Calculated properties

Compound	Symmetry	Case	Theory	Computed gap at face [eV]
rhombohedral Sr2NBr	R-3m	(0001) surface, terminated by half a layer of Br, with Sr beneath	r²SCAN	1.92